Q: What does transition-state theory on optB88-vdW//r2SCAN+rVV10 give for MoO2Cl2 adsorbed on Ru(0001) surface with a full monolayer of hydrogen adsorbed at fcc sites (at a gas pressure of 10 Pa, in a 1.01 nm² simulation cell) (remark: not checked against measurements; another reaction may be faster)?
A: The log10 θeq of the intact molecule at 250 °C, neglecting reactions is -8.2.

Task: estimate the transition-state theory on HSE06-D3(BJ)//r2SCAN+rVV10 result for the reaction SiH3* + H* → SiH2* + H2(g) (elimination from an adsorbed fragment; the group's H leaves with the other site's H) at two bonded surface atoms (Ga-H and N-SiH3) on otherwise bare GaN(10-10) (1.32 nm² surface cell) (remark: not checked against measurements; the products lie above the transition state).
Answer: lg(k/s⁻¹) at 700 °C 2.6, lg(k/s⁻¹) at 900 °C 4.5 and lg(k/s⁻¹) at 1100 °C 5.8

Task: estimate the r2SCAN with HSE06 band edges result for the Bi_Zr defect in triclinic HfZrO4 (space group P-1, no. 2) (ordered alloy) (remark: a further charge may be stable; this method missed its lab check).
Answer: highest stable charge q 1 e and q_min (lowest stable charge state) -1 e

Q: What does PBEsol on rescaled r2SCAN geometries (VASP) give for Se on P's site at the antiphase boundary on (110) in GaP (space group F-43m) (after sliding sideways from the ideal structure, charge +1) (remark: not checked against measurements)?
A: The ΔE_seg (site adjacent to the fault plane, nearest position, negative = segregation favored) is 0.484 eV and the ΔE_seg (most favorable site near the fault, negative = segregation favored) is -0.013 eV.

Q: What does vdW-DF2 give for BF3 on the (0001) surface of θ-TaN with a full NH layer in the positions of the next N (undissociated, 1.12 molecules/nm²) (remark: not checked against measurements; an idealized termination; a bond of the surface opens)?
A: The adsorbate binding energy Eb (more negative = stronger binding) is -0.39 eV.

Q: What does r²SCAN give for a Ga atom (bonded to 4 O; 3.40 Å from the defect) at interstitial H (charge -1; as H on metal; nearest metals Ga at 1.5 Å, Ga at 2.8 Å, Ga at 3.1 Å, Ga at 3.3 Å and In at 3.4 Å) in amorphous In-Ga oxide (In:Ga = 1:5) (remark: not checked against measurements; a learned potential made the glass; usually not the lowest form at this charge; without the cell's charged background, about 0.2 eV higher per unit of positive charge; with the core hole its sign may differ)?
A: The initial-state contribution to the Ga 1s binding energy shift from the average over Ga atoms in the defect-free film is 0.07 eV and the initial-state Ga 1s core-level shift (CLS) from the same atom's binding energy in the pristine structure is -0.02 eV.

Task: estimate the rev-vdW-DF2 result for the reaction NbBr5(g) + 13/8 Si2H6(g) → NbSi2(s) + 5/4 SiBr4(g) + 39/8 H2(g) (remark: this method missed its lab check, putting depositions too far uphill).
Answer: E_elec(products) − E_elec(reactants) -2.30 eV, Gibbs reaction energy at 200 °C, all gases at 1 bar each -4.01 eV, Gibbs reaction energy at 300 °C, all gases at 1 bar each -4.33 eV and Gibbs reaction energy at 400 °C, all gases at 1 bar each -4.65 eV

Q: What does LAK on r2SCAN geometries give for an O atom (bonded to 2 In and 1 Ga; 2.82 Å from the defect) at an O vacancy (charge 0; the missing O was bonded to 3 In; nearest metals In at 1.7 Å, In at 1.8 Å, In at 2.2 Å, In at 3.2 Å and Ga at 3.6 Å) in amorphous In-Ga-Zn oxide (In:Ga:Zn = 3:1:1) (remark: such values missed their lab check; a learned potential made the glass)?
A: The NQCC C_Q for ¹⁷O is 3.60 MHz.